DFT results

P substituting for Ni at the coincidence interface of Si-terminated NiSi2(111) with O-terminated α-quartz SiO2(0001), preferred site, area per solute 0.88 nm², surface cell ratio 7:4, relative rotation 19.1°, residual SiO2 strain 2.4% / 2.4% by r2SCAN meta-GGA (remark: an idealized interface, with no sites tried inside the SiO2; the partner has distorted) → nearest Si neighbor distance of the P solute 2.18 angstrom, nearest O neighbor distance of the P solute 2.77 angstrom, Bader charge on the P solute atom -1.55 e, Voronoi cell volume of the P solute 18.1 Å3